First-principles data

TiMo2 (space group Fmmm), +1% uniaxial strain along [010] by EAM (force field) -> strain energy Es 1.288 meV atom⁻¹, uniaxial stress σ (positive in tension) 2.551 GPa
ordered Ba0.5Sr0.5ZrO3 (space group Amm2), biaxial ε∥ = -3%, (100) plane by MACE-MPA-0 (machine-learned potential) -> strain energy Es 29.88 meV atom⁻¹, average in-plane stress (σxx + σyy)/2 (tensile > 0) -11.39 GPa
Ga2Al2GeO8 (space group C2/m), +2.4% uniaxial strain along [001], other dimensions held by MACE-MPA-0+D3(BJ) (machine-learned potential) -> strain energy Es 5.519 meV atom⁻¹, uniaxial stress σ (positive in tension) 6.758 GPa
ordered Ba0.5Sr0.5TiO3 (space group P4/mmm), strained +4.5% in shear between [110] and [001] by r2SCAN -> strain energy Es 8.963 meV atom⁻¹, shear stress τ 5.318 GPa
SnSi5Ge6 (space group P3m1), +1.5% biaxial strain in the (0001) plane by r2SCAN -> strain energy Es 5.905 meV atom⁻¹, average in-plane stress (σxx + σyy)/2 (tensile > 0) 2.758 GPa
ordered GaAs0.25Sb0.75 (space group R3m), biaxial ε∥ = +1.5%, (0001) plane by MACE-MPA-0+D3(BJ) (machine-learned potential) -> strain energy Es 4.380 meV atom⁻¹, average in-plane stress (σxx + σyy)/2 (tensile > 0) 1.677 GPa
SrGeMoO6 (space group P312), biaxial ε∥ = -2.25%, (11-20) plane by PBE -> strain energy Es 6.027 meV atom⁻¹, average in-plane stress (σxx + σyy)/2 (tensile > 0) -3.018 GPa
ordered Cd0.4Hg0.4Zn0.2Te (space group R3m), (0001) in-plane biaxial strain of +1.5%, no out-of-plane cell relaxation by Stillinger-Weber (force field) -> strain energy Es 4.822 meV atom⁻¹, average in-plane stress (σxx + σyy)/2 (tensile > 0) 1.530 GPa
RbAuC2N2 (space group R-3), biaxial ε∥ = -0.8%, (0001) plane by revPBE -> strain energy Es 0.088 meV atom⁻¹, average in-plane stress (σxx + σyy)/2 (tensile > 0) -0.067 GPa
Ni6TlAlN2 (space group P4/mmm), +1.5% biaxial strain in the (001) plane by MACE-MPA-0 (machine-learned potential) -> strain energy Es 3.792 meV atom⁻¹, average in-plane stress (σxx + σyy)/2 (tensile > 0) 3.490 GPa
GeSi2N4 (space group Cc), -2% [001] uniaxial strain by GFN1-xTB (tight binding) -> strain energy Es 4.002 meV atom⁻¹, uniaxial stress σ (positive in tension) -5.913 GPa
ThNi5 (space group P6/mmm), biaxial ε∥ = +0.75%, (0001) plane by MACE-MPA-0 (machine-learned potential) -> strain energy Es 1.373 meV atom⁻¹, average in-plane stress (σxx + σyy)/2 (tensile > 0) 2.063 GPa
TiSiC2 (space group P3m1), +1.6% biaxial strain in the (11-20) plane, other dimensions held by LDA -> strain energy Es 7.210 meV atom⁻¹, average in-plane stress (σxx + σyy)/2 (tensile > 0) 6.355 GPa
In3PAs2 (space group P3m1), +1% [0001] uniaxial strain by GFN1-xTB (tight binding) -> strain energy Es 0.554 meV atom⁻¹, uniaxial stress σ (positive in tension) 0.653 GPa
KZnLaH6 (space group P3m1), strained +3% in shear between [0001] and [1-100] by PBE -> strain energy Es 1.012 meV atom⁻¹, shear stress τ 0.915 GPa
4H-SiC (space group P63mc), biaxial ε∥ = -0.5%, (10-10) plane by PBEsol -> strain energy Es 0.918 meV atom⁻¹, average in-plane stress (σxx + σyy)/2 (tensile > 0) -2.789 GPa
VNbO4 (space group Cmmm), +1.2% [100] uniaxial strain by MACE-MPA-0 (machine-learned potential) -> strain energy Es 1.773 meV atom⁻¹, uniaxial stress σ (positive in tension) 4.053 GPa
Cs2GeI6 (space group Fm-3m), uniaxial strain ∥ [110]: -3.6%, transverse dimensions constant by SevenNet-0 (machine-learned potential) -> strain energy Es 2.426 meV atom⁻¹, uniaxial stress σ (positive in tension) -0.524 GPa
LiGaO2 (space group P4/mmm), -0.8% [001] uniaxial strain by LAK -> strain energy Es 1.230 meV atom⁻¹, uniaxial stress σ (positive in tension) -4.309 GPa
WMoRuO9 (space group P4mm), biaxial ε∥ = -1%, (110) plane by PBEsol -> strain energy Es 3.780 meV atom⁻¹, average in-plane stress (σxx + σyy)/2 (tensile > 0) -4.307 GPa
MnFeNi6 (space group P4/mmm), (001) in-plane biaxial strain of -3.6%, no out-of-plane cell relaxation by MEAM (force field) -> strain energy Es 40.68 meV atom⁻¹, average in-plane stress (σxx + σyy)/2 (tensile > 0) -17.61 GPa
ordered Ge0.5Si0.5O2 (space group P2), uniaxial strain ∥ [001]: -1.5%, transverse dimensions constant by PBEsol -> strain energy Es 0.583 meV atom⁻¹, uniaxial stress σ (positive in tension) -0.985 GPa
LuScTaNbO8 (space group P2), biaxial ε∥ = +4.5%, (010) plane by SevenNet-l3i5+D3(BJ) (machine-learned potential) -> strain energy Es 44.22 meV atom⁻¹, average in-plane stress (σxx + σyy)/2 (tensile > 0) 12.61 GPa
ordered Mg2Zr0.5Ti0.5O4 (space group C2/m), uniaxial strain ∥ [001]: +4.5%, transverse dimensions constant by PBEsol -> strain energy Es 20.23 meV atom⁻¹, uniaxial stress σ (positive in tension) 12.69 GPa
ordered CdSe0.25Te0.75 (space group R3m), biaxial ε∥ = +1%, (10-10) plane by optB88-vdW -> strain energy Es 1.157 meV atom⁻¹, average in-plane stress (σxx + σyy)/2 (tensile > 0) 0.526 GPa
ordered InP0.4As0.6 (space group Imm2), biaxial ε∥ = +2%, (010) plane by PBE -> strain energy Es 7.173 meV atom⁻¹, average in-plane stress (σxx + σyy)/2 (tensile > 0) 1.996 GPa
CaCrO4 (space group I41/amd), +0.75% biaxial strain in the (001) plane by revPBE -> strain energy Es 0.464 meV atom⁻¹, average in-plane stress (σxx + σyy)/2 (tensile > 0) 0.663 GPa
MgZn3Te4 (space group Amm2), +1.5% biaxial strain in the (001) plane by r2SCAN -> strain energy Es 2.295 meV atom⁻¹, average in-plane stress (σxx + σyy)/2 (tensile > 0) 0.824 GPa
PtPdSi (space group Pm), biaxial ε∥ = +0.75%, (001) plane by SevenNet-l3i5 (machine-learned potential) -> strain energy Es 0.808 meV atom⁻¹, average in-plane stress (σxx + σyy)/2 (tensile > 0) 1.163 GPa
ordered InTe0.75S0.25 (space group Cmmm), biaxial ε∥ = -0.8%, (001) plane by PBE -> strain energy Es 0.684 meV atom⁻¹, average in-plane stress (σxx + σyy)/2 (tensile > 0) -0.419 GPa
Bi5AsSe3Te3 (space group P3m1), +1% biaxial strain in the (0001) plane by PBE+D3(BJ) -> strain energy Es 1.248 meV atom⁻¹, average in-plane stress (σxx + σyy)/2 (tensile > 0) 0.729 GPa
FeSbO4 (space group F222), biaxial ε∥ = +2.4%, (100) plane by CHGNet 0.3.0 (machine-learned potential) -> strain energy Es 9.080 meV atom⁻¹, average in-plane stress (σxx + σyy)/2 (tensile > 0) 4.571 GPa